DFT results

r2SCAN with HSE06 band edges predicts that an Al substitutional on Sn (Al_{Sn}) in kesterite-type copper zinc tin selenide (in the growth that favours it most) has an energy of formation for net charge 0 with the electron chemical potential at the VBM of 0.66 eV and an energy of formation for net charge -1 with the electron chemical potential at the VBM of 0.69 eV.
r2SCAN with HSE06 band edges predicts that a vacant Sn site (Va_{Sn}) in orthorhombic dicalcium stannide (in the growth that favours it most) (remark: further charges may be stable) has an energy of formation for net charge +2 with the electron chemical potential at the VBM of 0.48 eV, an energy of formation for net charge +1 with the electron chemical potential at the VBM of 0.46 eV and an energy of formation for net charge 0 with the electron chemical potential at the VBM of 0.78 eV.
r2SCAN with HSE06 band edges predicts that Zn vacancy in ZnGaAsS (R3m) (in the growth that favours it most) (remark: further charges may be stable) has an energy of formation for net charge -1 with the electron chemical potential at the VBM of 1.79 eV and an energy of formation for net charge -2 with the electron chemical potential at the VBM of 2.47 eV.
r2SCAN with HSE06 band edges predicts that F on Te's site in CuGaTeS (Cc) (in the growth that favours it most) has an energy of formation for net charge +1 with the electron chemical potential at the VBM of 0.87 eV, an energy of formation for net charge 0 with the electron chemical potential at the VBM of 1.95 eV and an energy of formation for net charge -1 with the electron chemical potential at the VBM of 2.79 eV.
r2SCAN with HSE06 band edges predicts that a Li substitutional on Sr (Li_{Sr}) in WSr3N4 (Pmn2_1, no. 31) (site 2a at 0 0.14 0, in the growth that favours it most) (remark: further charges may be stable) has an energy of formation for net charge 0 with the electron chemical potential at the VBM of 2.29 eV and an energy of formation for net charge -1 with the electron chemical potential at the VBM of 2.87 eV.
r2SCAN with HSE06 band edges gives S vacancy in SrMg2S3 (P-3m1) (site 1b at 0 0 0.5, in the growth that favours it most) (remark: further charges may be stable) an energy of formation for net charge +2 with the electron chemical potential at the VBM of -3.75 eV, an energy of formation for net charge +1 with the electron chemical potential at the VBM of -1.39 eV and an energy of formation for net charge 0 with the electron chemical potential at the VBM of 1.39 eV.
r2SCAN+rVV10 with HSE06 band edges predicts that a Mg substitutional on Cu (Mg_{Cu}) in kesterite ZnCu2GeTe4 (site 2c at 0 0.5 0.25, in the growth that favours it most) has an energy of formation for net charge +1 with the electron chemical potential at the VBM of 0.32 eV and an energy of formation for net charge 0 with the electron chemical potential at the VBM of 0.85 eV.
r2SCAN with HSE06 band edges predicts that a vacant O site (Va_{O}) in Mo3Bi10O24 (C2, no. 5) (site 4c at 0.11 0.76 0.42, in the growth that favours it most) (remark: further charges may be stable) has an energy of formation for net charge +2 with the electron chemical potential at the VBM of -3.82 eV, an energy of formation for net charge +1 with the electron chemical potential at the VBM of -1.05 eV, an energy of formation for net charge 0 with the electron chemical potential at the VBM of 1.85 eV and an energy of formation for net charge -1 with the electron chemical potential at the VBM of 5.02 eV.
r2SCAN+rVV10 with HSE06 band edges gives a Li substitutional on Ca (Li_{Ca}) in CaBa2Te3 (P-3m1, no. 164) (in the growth that favours it most) (remark: further charges may be stable) an energy of formation for net charge +1 with the electron chemical potential at the VBM of 1.16 eV, an energy of formation for net charge 0 with the electron chemical potential at the VBM of 1.14 eV and an energy of formation for net charge -1 with the electron chemical potential at the VBM of 1.48 eV.
r2SCAN with HSE06 band edges predicts that O vacancy in β-Zn2V2O7 (C2/m) (site 2c at 0 0 0.5, in the growth that favours it most) (remark: further charges may be stable; The perfect crystal gains by a distortion that a defect or a carrier set off in another calculation, so it is probably unstable at 0 K, and these numbers are for the undistorted form) has an energy of formation for net charge +2 with the electron chemical potential at the VBM of -4.56 eV and an energy of formation for net charge +1 with the electron chemical potential at the VBM of -1.20 eV.
r2SCAN+rVV10 with HSE06 band edges predicts that a vacant C site (Va_{C}) in C13H11ClCuN3 (Cmc2_1, no. 36) (site 8b at 0.18 0.49 0.23, in equilibrium with the phases into which the crystal would decompose) has an energy of formation for net charge 0 with the electron chemical potential at the VBM of 0.17 eV.
r2SCAN with HSE06 band edges gives Zr on Sc's site in BaAgScS3 (Pnma) (in the growth that favours it most) (remark: further charges may be stable) an energy of formation for net charge +1 with the electron chemical potential at the VBM of -0.53 eV, an energy of formation for net charge 0 with the electron chemical potential at the VBM of 0.93 eV and an energy of formation for net charge -1 with the electron chemical potential at the VBM of 3.32 eV.